Simulation summary

Task: estimate the r2SCAN result for orthorhombic Ca3Y3Pt4 (space group Amm2, orthorhombic).
Answer: interband part of Im ε(ω) at a photon energy of 3 eV 9.4 and interband part of Im ε(ω) at a photon energy of 5 eV 6.5

Task: estimate the r2SCAN+U shifted to the HSE06 gap result for Ca9Y3Co4O24 (space group P1).
Answer: refractive index in the long-wavelength limit 2.62, high-frequency relative permittivity 6.89, index of refraction n for 589 nm light 2.88, birefringence Δn at long wavelengths 0.480, birefringence at a wavelength of 589 nm 0.048 and threshold energy for direct absorption of 1 per micrometer 1.43 eV

Task: estimate the r2SCAN result for hexagonal Hf6PdTe2 (space group P-62m, hexagonal).
Answer: absorption cross section per particle volume (C_abs/V) for a small sphere immersed in water, 400 to 700 nm 14 μm²/μm³ and absorption cross section per particle volume (C_abs/V) for a small sphere immersed in water, 700 to 1350 nm 4.1 μm²/μm³

Q: What does r2SCAN give for SrIr12B6 (space group R-3m)?
A: The interband ε2 averaged over 800–2500 nm is 37.

Task: estimate the r2SCAN+rVV10 result for tetragonal In2BiSe (space group I41/amd, tetragonal).
Answer: mean atoms-in-molecules (AIM) charge on In 0.65 e, mean atoms-in-molecules (AIM) charge on Bi -0.36 e and mean atoms-in-molecules (AIM) charge on Se -0.94 e

Task: estimate the r2SCAN result for tetragonal YZrSn (space group P4/nmm, tetragonal).
Answer: net magnetic moment μ 0.05 μB/atom

Q: What does r2SCAN+rVV10 give for orthorhombic Rb2SnP2 (space group Ibam, orthorhombic)?
A: The Bader volume averaged over Rb sites is 31.1 Å3, the Bader volume averaged over Sn sites is 20.9 Å3 and the Bader volume averaged over P sites is 42.0 Å3.

Q: What does r2SCAN give for hexagonal SrMgSn (space group P63mc, hexagonal)?
A: The C11 is 87.2 GPa, the C12 is 22.9 GPa, the C13 is 22.5 GPa, the C33 is 38.7 GPa and the C44 is 37.1 GPa.

Task: estimate the r2SCAN result for orthorhombic Rh7Zn5B3 (space group Pmma, orthorhombic).
Answer: Bader volume averaged over Rh sites 15.2 Å3, Bader volume averaged over Zn sites 11.1 Å3 and Bader volume averaged over B sites 6.7 Å3

Task: estimate the r2SCAN+rVV10 result for triclinic C18H28CuF2N4O6 (space group P-1, triclinic).
Answer: 2p-projected electron count per C site in the occupied bands 2.6, occupied C 2p band centre relative to the VBM -6.01 eV, 2p-projected electron count per O site in the occupied bands 4.8, occupied O 2p band centre relative to the VBM -4.25 eV, 2p-projected electron count per F site in the occupied bands 5.0 and occupied F 2p band centre relative to the VBM -7.07 eV

Q: What does r2SCAN+rVV10 give for monoclinic Rb3AcPu2Te6 (space group C2/m, monoclinic)?
A: The mean atoms-in-molecules (AIM) charge on Rb is 0.78 e, the mean atoms-in-molecules (AIM) charge on Ac is 1.91 e, the mean atoms-in-molecules (AIM) charge on Pu is 1.64 e and the mean atoms-in-molecules (AIM) charge on Te is -1.26 e.

Q: What does r2SCAN give for hexagonal Sc2Zn6Si3 (space group P-62m, hexagonal) (remark: metallic, and in good metals electrons carry most of the heat)?
A: The Pugh ratio (K/G) is 1.79, the vl is 5.65 km s⁻¹, the shear sound velocity is 3.20 km s⁻¹, the average elastic wave velocity vm is 3.56 km s⁻¹, the T_Debye is 419 K and the theoretical minimum κL is 1.0 W/m-K.

Q: What does r2SCAN+rVV10 give for trigonal Ba2LaSe3 (space group P-3m1, trigonal)?
A: The interband part of Im ε(ω) at a photon energy of 3 eV is 0.70 and the interband part of Im ε(ω) at a photon energy of 5 eV is 6.1.

Task: estimate the r2SCAN shifted to the HSE06 gap result for cubic Cs2PbCdF6 (space group Fm-3m, cubic).
Answer: threshold energy for direct absorption of 10 per micrometer 5.98 eV, direct-transition absorption coefficient α(589 nm) 0.00 per μm and ideal solar cell efficiency η (thickness L = 0.5 μm, direct absorption) 0.0 %

Task: estimate the r2SCAN result for tetragonal ordered Cu3Ga0.25Al0.75 (space group P4/mmm, tetragonal).
Answer: Bader volume averaged over Cu sites 13.2 Å3, Bader volume averaged over Ga sites 12.8 Å3 and Bader volume averaged over Al sites 7.2 Å3

Q: What does r2SCAN+rVV10 give for Rb4Np3S10 (space group I4/mmm)?
A: The net magnetic moment μ is 0.29 μB/atom.

Task: estimate the r2SCAN+U result for monoclinic Ba3V4(PO4)6 (space group P21, monoclinic).
Answer: effective density of states for holes at room temperature 6.8e+20 per cm³, energy separation to the next valence band of the same spin 0.00 eV and energy separation between the spin-up and spin-down valence-band maxima 1.75 eV

Task: estimate the r2SCAN result for orthorhombic LaCu6Al5 (space group Fddd, orthorhombic).
Answer: reflectivity (450 nm) 61 %, reflectivity (550 nm) 61 %, reflectivity (633 nm) 61 % and reflectivity (650 nm) 61 %

Task: estimate the r2SCAN+rVV10 result for cubic ordered CdTe0.75Se0.25 (space group P-43m, cubic).
Answer: 4p-projected electron count per Se site in the occupied bands 5.2 and occupied Se 4p band centre relative to the VBM -2.36 eV

Q: What does r2SCAN give for hexagonal NbNi6Ga (space group P-6m2, hexagonal)?
A: The plasma energy is 2.14 eV, the Fermi velocity vF (rms) is 2.07 ×10⁵ m/s, the product of electrical resistivity ρ and carrier mean free path λ is 24.9 ×10⁻¹⁶ Ω m², the minimum plasma frequency is 1.80 eV, the ħω_p (max) is 2.71 eV and the ρλ along the most favorable axis is 13.7 ×10⁻¹⁶ Ω m².

Q: What does r2SCAN+rVV10 shifted to the HSE06 gap give for monoclinic Na2Sr2US6 (space group C2/m, monoclinic)?
A: The refractive index in the long-wavelength limit is 2.22, the high-frequency relative permittivity is 4.94, the index of refraction n for 589 nm light is 2.41, the birefringence Δn at long wavelengths is 0.096, the birefringence at a wavelength of 589 nm is 0.137 and the threshold energy for direct absorption of 1 per micrometer is 2.74 eV.

Q: What does r2SCAN give for orthorhombic TaNbFe2B2 (space group Amm2, orthorhombic)?
A: The absolute local spin moment on Nb including SOC is 0.17 Bohr magnetons and the total spin magnetization with SOC is 4.38 μB per formula unit.

Task: estimate the r2SCAN result for A15 V3Ir (space group Pm-3n, cubic).
Answer: reflectivity (450 nm) 63 %, reflectivity (550 nm) 65 %, reflectivity (633 nm) 66 % and reflectivity (650 nm) 67 %

Task: estimate the r2SCAN result for orthorhombic Rh2CuZn3 (space group Cmmm, orthorhombic).
Answer: electric field gradient Vzz at Rh 1.42 ×10²¹ V/m², Rh quadrupolar asymmetry parameter ηQ 0.06, electric field gradient Vzz at Cu 4.47 ×10²¹ V/m², Cu quadrupolar asymmetry parameter ηQ 0.16, magnitude of the Cu quadrupole coupling constant 23.8 MHz and frequency of the uppermost Cu NQR line 11.9 MHz